Computed values

amorphous Ge20Se41Te39 by r2SCAN with HSE06's shift (remark: a learned potential made the glass; this method failed a lab check: Tauc gap, between like materials) → calculated optical band gap E_g from the Tauc plot 0.944 eV
amorphous Ca34Si28B22Al16 oxide by r2SCAN (remark: a learned potential made the glass) → dielectric constant κ (static) 8.21
melt-quenched amorphous Ga15Ge40As5S40 by a learned potential → mass density 3.940 g/cm³, atomic number density 42.31 atoms/nm³, average CN 3.281
amorphous Ga70Si30 oxide by r2SCAN+rVV10 (remark: a learned potential made the glass) → mass density 4.101 g/cm³, Young's modulus 82.9 GPa, cation coordination number (mean) 4.42, average bond length 1.821 angstrom, formation energy -2.28 eV atom⁻¹